formula & symmetry & method & remark & energy of mixing from Sr2NiH4 and Ba2NiH4 in the I4/mmm structure [meV/atom] \\
\hline
BaSrNiH4 & Cmcm & DFT-LDA & doubtful: it includes the strain energy of another functional's geometry & 8.012 \\